crystal  symmetry  method  remark  mixing energy relative to GaAl₄P₂As₃ and GaAl₄P₂Sb₃ in the Imm2 structure [meV per atom]
Al₄GaP₂Sb₂As  #5  hybrid DFT (HSE06)  -  12.70
Al₈Ga₂P₄SbAs₅  #5  B3LYP  doubtful: it includes the strain energy of another functional's geometry  11.01